1. NbTiC2(110) surface (#123), 6.6 Å film: PBEsol electron work function 3.76 eV
2. Nb3Ti2HfC3N3 (#8): PW91 (remark: doubtful: it includes the strain energy of another functional's geometry) ΔEf -1.16 eV/atom
3. Si2CGe(010) surface (#8), 6.9 Å film: PBE valence band maximum below the vacuum level 4.35 eV
4. Li4Zn4AsP3 (P-43m): LDA (remark: doubtful) static relative permittivity 15.3
5. layered hexagonal AlN: HSE06@PBE theoretical largest energy gap near the Fermi level 4.699 eV, theoretical gap between the highest occupied and lowest unoccupied levels 4.699 eV; vs experimental value: AlN (phase not stated): band gap = 6.2 eV (extrapolated to 0 K, Varshni fit)
6. InGa2Al2Sb5 (R3m), (11-20) surface, 6.6 Å film: r2SCAN E_vac − E_CBM 4.64 eV
7. ScGe2SbTe5 (#156), neutral Te vacancy (next to 3 Sc), 36-atom cell, from the pure elements: PET-OMat-S (machine-learned potential) (remark: doubtful: it includes the strain energy of another functional's geometry) ΔEf 2.32 eV
8. Mo2W2S3Se5 (#156), In incorporated on the W sublattice (next to 6 Se), 1 in 6: PET-OMat-S+D3(BJ) (machine-learned potential) energy of substitution 3.92 eV
9. ZnSnSe2 (#160), ultrathin sheet, 2 layers: PBE+D3 (remark: doubtful) valence band maximum below the vacuum level 6.23 eV
10. Al4GeO8 (C2/m), (001) surface, 22.8 Å film: r2SCAN theoretical minimum vertical band gap 2.525 eV
11. Sn2ZnMgO6 (#146), neutral Zn on the Sn site (site 2 of 2), 40-atom cell: r2SCAN theoretical largest energy gap near the Fermi level 2.306 eV, theoretical gap between the highest occupied and lowest unoccupied levels 0.119 eV
12. Mo3WS2Se6 (#8), neutral Se vacancy (site 5 of 6), 24-atom cell, from the pure elements: PBE+D3(BJ) ΔEf 3.14 eV